Computed values

DFT-r2SCAN run on Cd2ZnSSe2 (P3m1) finished: lowest Γ-point phonon frequency excluding acoustic modes (imaginary reported as negative) = 31.73 cm^-1
MACE-MPA-0+D3(BJ) (machine-learned potential) run on Cd3O4Zn (P-43m, No. 215), biaxial ε_∥ = +0.5%, (110) plane finished: lowest Γ-point phonon frequency excluding acoustic modes (imaginary reported as negative) = 68.81 cm^-1
rVV10 run on Cu2O3Si (Cmc2_1, No. 36) finished: lowest Γ-point phonon frequency excluding acoustic modes (imaginary reported as negative) = 25.49 cm^-1
HISS run on 4H-Ag (P63/mmc), +2.4% uniaxial strain along [11-20] finished: lowest Γ-point phonon frequency excluding acoustic modes (imaginary reported as negative) = 42.28 cm^-1
PET-MAD-S 1.6 (machine-learned potential) run on spinel MgO4Ti2, under uniaxial strain of +2% in the [001] direction finished: lowest Γ-point phonon frequency excluding acoustic modes (imaginary reported as negative) = 118.1 cm^-1
DFT-PBEsol run on BaI6K2Sr (R3, No. 146) finished: lowest Γ-point phonon frequency excluding acoustic modes (imaginary reported as negative) = 25.10 cm^-1, direction-averaged optical dielectric constant = 3.183, long-wavelength refractive index n_∞ averaged over polarisation directions = 1.784, birefringence (n_e − n_o) = -0.001
DFT-PBEsol run on CaScS2 (P63/mmc) finished: lowest Γ-point phonon frequency excluding acoustic modes (imaginary reported as negative) = 93.74 cm^-1, ab-plane electron-phonon resistivity at 300 K = 27.71 μΩ·cm, phonon contribution to the c-axis resistivity at 300 K = 26.27 μΩ·cm, e-ph coupling constant = 0.319, average distance an electron travels between collisions at 300 K = 6.558 nm
DFT-PBEsol run on Cd4SrY (I-4m2, No. 119), with the lattice vectors of SrYGa4 finished: lowest Γ-point phonon frequency excluding acoustic modes (imaginary reported as negative) = -56.37 cm^-1
DFT-HSE06 run on GaN2Nb (P3m1, No. 156) finished: lowest Γ-point phonon frequency excluding acoustic modes (imaginary reported as negative) = 100.3 cm^-1
DFT-PBEsol run on IO6ScSn (P312, No. 149) finished: lowest Γ-point phonon frequency excluding acoustic modes (imaginary reported as negative) = 74.33 cm^-1
DFT-PBEsol run on Ti2PtPdGa2 (P-6m2), at 8 GPa finished: lowest Γ-point phonon frequency excluding acoustic modes (imaginary reported as negative) = 73.54 cm^-1
DFT-r2SCAN run on Al2As3Ga3N2 (I-4m2, No. 119) finished: lowest Γ-point phonon frequency excluding acoustic modes (imaginary reported as negative) = 66.82 cm^-1
DFT-HSE06 run on Ni3In2Se2 (R-3m) finished: lowest Γ-point phonon frequency excluding acoustic modes (imaginary reported as negative) = 70.11 cm^-1
HSE06+D3(BJ) run on Br6SrTh (C2/m, No. 12), with the lattice vectors of CaThBr6 finished: lowest Γ-point phonon frequency excluding acoustic modes (imaginary reported as negative) = 10.89 cm^-1
PET-MAD-S 1.6 (machine-learned potential) run on CdLiRbS2 (P3m1, No. 156) finished: lowest Γ-point phonon frequency excluding acoustic modes (imaginary reported as negative) = 65.36 cm^-1
DFT-PBEsol run on AuInSn (R-3m, No. 166) finished: lowest Γ-point phonon frequency excluding acoustic modes (imaginary reported as negative) = 35.09 cm^-1